Simulation summary

According to PBEsol on rescaled r²SCAN geometries, cleavage along a (111) plane doped with Pt at Ir sites in Ir in Fm-3m (1 Pt per 4 primitive in-plane unit cells (planar density 3.91 × 10¹⁴ cm⁻²), electrically neutral cell, fracture plane between layers initially 2.22 Å apart) (remark: the same calculation in r2SCAN missed its lab check) has a change in the relaxed work of separation per Pt atom (its segregation energy from the crystal to the new surface, negative if it embrittles) of -0.56 eV and a relative change in the relaxed work of separation (from the pure crystal's) of -6.6 %.